Calculated properties

compound; case; observed; method; remark; result
(10-10) wurtzite magnesium telluride surface; 15.8 Å thick; bulk MgTe (β, wurtzite, P63mc): band gap = 3.49 eV (direct); HSE06@PBE; -; calculated band gap 3.25 eV
(111) antifluorite dirhodium phosphide surface; 9.5 Å thick; -; GGA-PBE; doubtful: it includes the strain energy of another functional's geometry; surface energy σ 1.48 J m⁻²